According to DFT-HSE06, Pt2 S1 Se1 (space group Fmmm) has a calculated smallest direct gap of 1.486 eV.